Ba₂PtPd, film with its surfaces parallel to the (100) planes, thickness ≈ 11 Å, indices referred to the ordered cell, Rh substituted for the outermost Pd | PBEsol | electronic density of states near the Fermi level (within about 0.2 eV) 0.575 states/eV per atom
ordered SrRhGe₀.₅Si₀.₅ (P4mm, No. 99), neutral Sr vacancy (V(Sr)) (next to 4 Rh and 4 Si), 24 atoms/cell | optB88-vdW | electronic density of states near the Fermi level (within about 0.4 eV) 0.544 states/eV per atom
Au₄InSi (P-1, No. 2), neutral Au vacancy (V(Au)) (site 3 of 4), 36-atom simulation cell, with respect to the elemental phases | PBEsol (remark: doubtful: a reported test of magnetic order or of stability may not show what is said of it) | ΔE_f 0.5 eV
Ni₂AuGa, film with its surfaces parallel to the (100) planes, thickness ≈ 9 Å, indices referred to the ordered cell, Co substituted for the outermost Ni | PBEsol | total magnetic moment per atom 0.3 μB per atom
ordered Sn₀.₃₇₅Si₀.₆₂₅ (P-4m2, No. 115), neutral Si vacancy (V(Si)) (next to 4 Si), 32 atoms/cell | HSE06 | calculated HOMO-LUMO energy gap ΔE_HL 0.000 eV
ZrMo₂VS₈ (Imm2, No. 44), W at the Mo position (W(Mo)), substituted fraction x = 1/4 | r2SCAN+D3(BJ) | electronic density of states near the Fermi level (within about 0.4 eV) 0.184 states/eV per atom | spin polarisation in the vicinity of the Fermi level 61.10 % | total spin moment per cell 2.289 Bohr magnetons | max. atomic spin moment m_s 1.003 Bohr magnetons
KGeNO (Pca2₁, No. 29) | r2SCAN+rVV10 | V/N 15 Å³/atom
Ca₅LaAg₄Ga₂ (Cmmm, No. 65), closely spaced impurity pair | LDA | electronic density of states near the Fermi level (within about 0.4 eV) 0.692 states/eV per atom